When Rb2BiSbO4 [C2] (+3% strain applied along the [100] axis) is calculated with DFT (r2SCAN), the longest distance from Bi to its first shell of neighbours is 2.310 Å and the mean transverse strain is -1.077 %.